Task: estimate the r2SCAN-D4/SMD//B3LYP-D4 result for the aqueous cleavage of the Si-H bond of Si(SiH3)2(OH)-H (a cluster model of silicon) by HF (3 further explicit waters, etchant at 1 mol/L, associative path) (remark: this method missed its lab check; the change with temperature is unreliable).
Answer: common logarithm of the transition-state theory (TST) rate per bond per second in 1 molar etchant at 80 °C 3.1